DFT results

formula  case  functional  remark  theoretical gap of the thin slab with its surface states (before the step) [eV]  highest occupied level of the slab (before the step, relative to vacuum) [eV]  lowest unoccupied level of the slab (before the step, relative to vacuum) [eV]
amorphous SiO2 with 4.1 OH per nm²  etch step (*O)SiCl3 + Cl2(g) → *OCl + SiCl4(g) (Cl2 breaking the last Si-O back bond; once the site has reacted with 2 HCl), at the Si that starts bonded to O at 1.61, Cl at 2.01, Cl at 2.03 and Cl at 2.04 Å, whose 1.61 Å bond breaks, 1.45 nm² cell  HSE06-D3(BJ)//r2SCAN+rVV10  one patch of a glass that a learned potential made; one site of one small amorphous model; the surface is metastable, as it has a lower form  7.50  -9.00  -1.50